First-principles data

With scalar-relativistic r2SCAN, we obtain for a free pair of neutral manganese and iodine atoms (lowest-energy state found, zero impact parameter, as a function of c.m. collision energy) (remark: not checked against measurements) an internuclear separation at closest approach for E = 1000 eV of 0.619 Å and an internuclear separation at closest approach for E = 3000 eV of 0.4422 Å. With HSE06 ΔSCF on r2SCAN+rVV10 geometries, we obtain for an N atom (in C4H14N3Ti; bonded to 2 C and Ti; accepting an H bond from N; one of 2 alike) of the adsorbed product of the step N-Ti(NMe2)3* + NH3 → N-Ti(NH2)(NMe2)2* + HNMe2 (earlier: Ti(NMe2)4 binds at N-H and loses NMe2 as HNMe2) on β-Si3N4(0001) with 6.0 NH2 and 6.0 NH per nm² (coverage 0.67 per nm²) (remark: not checked against measurements; the product may have lower forms) a N 1s XPS chemical shift vs. N bonded to 2 C and Ti in gas-phase Ti[N(CH3)2]4 of -0.83 eV. Calculations on near-interface oxygen vacancy in a-SiO₂/a-InGaZnO₄, structural model 2 (0.5 Å into the amorphous InGaZnO4 from interface 2, total charge +1, reaction: H in the O vacancy → the vacancy + H on a nearby anion) with HSE06 (remark: one path at one site in one model; may include a change elsewhere in the stack; not checked against measurements) yield an activation energy of the forward reaction of 1.06 eV, a reverse reaction barrier of 0.43 eV and a reaction energy of 0.62 eV. With r2SCAN, we obtain for hydrogen interstitial near the heterointerface of an amorphous Al₂O₃ film on amorphous InGaZnO₄ (1.7 Å from interface 1 in a-InGaZnO₄, bonded to 1 O for q = +1 and to 2 In for q = -1) (remark: one site in one model; shallow levels aren't counted) an only stable charge state within the gap of amorphous InGaZnO₄ of 1 e. Calculations on the gas-phase dissociation CH2(SiH3)2 → CH2SiH3 + SiH3 (parent molecule: 1,3-disilapropane) with r2SCAN-D4//ωB97X-D3(BJ) (remark: not checked against measurements) yield a bond dissociation energy at 0 K of 3.41 eV. With PBE0-D3(BJ)//ωB97X-D3(BJ), we obtain for the gas-phase dissociative electron attachment e⁻ + Al(SiMe3)Cl → AlCl⁻ + SiMe3 (remark: not checked against measurements) a thermodynamic energy threshold E_thr at 0 K of 0.94 eV. With r2SCAN, we obtain for Y_Hf in monoclinic hafnium(IV) oxide in P2₁/c, no. 14 a Bader charge on Y for defect charge state q = +1 of 2.23 e and a Bader charge on Y for defect charge state q = -1 of 2.23 e. With r2SCAN on r2SCAN+rVV10 geometries, we obtain for a Mo atom (in ClMoO2; bonded to 2 O and Cl, and to Cu of the surface) of the adsorbed product of the step MoO2Cl2 → MoO2Cl* + Cl* on pristine copper (111) substrate (coverage 1.14 × 10¹⁴ cm⁻²) (remark: the product may have lower forms) a Bader effective charge of molybdenum in the ground state of 1.91 e, a Bader charge of Mo with the core hole (hole charge included) of 1.46 e and an adsorbate Bader electron gain in the core-hole state (overstates charge transfer) of 1.19. Calculations on the gas-phase dissociative ionization e⁻ + BMe(OH2) → BMe + H2O⁺ + 2 e⁻ with ωB97M-V//ωB97X-D3(BJ) (remark: not checked against measurements) yield a thermodynamic energy threshold E_thr at 0 K of 12.65 eV. With r2SCAN-D4//ωB97X-D3(BJ), we obtain for the gas-phase DEA channel Os(OH) + e⁻ → Os⁻ + OH (remark: not checked against measurements) a thermodynamic energy threshold E_thr at 0 K of 2.83 eV. With HSE06 on r2SCAN+rVV10 geometries, we obtain for wurtzite AlN alloyed with B at 8.33% of the cation sites (+3% biaxially strained (0001) film, disorder represented by a single Al₄₄B₄N₄₈ SQS, concerted polarization flip through the flat-layered hexagonal structure) (remark: not checked against measurements) a polarization reversal barrier of 232.4 meV per formula unit. With LAK on r2SCAN geometries, we obtain for an In atom (with a share of the trapped electrons; neighbours O at 2.08, 2.19, 2.27 and 2.47 Å; nearest metal In at 2.82 Å; 1.87 Å from the defect) at an O vacancy (charge 0; the missing O was bonded to 3 In and 1 Ga; nearest metals In at 1.9 Å, In at 2.0 Å, In at 2.5 Å, Ga at 2.5 Å and Ga at 2.9 Å) in am-InGaZnO₄ (remark: such values missed their lab check, which had only other elements; a learned potential made the glass) a ¹¹⁵In nuclear quadrupole coupling constant (C_Q) of -330 MHz and an EFG tensor asymmetry of 0.50.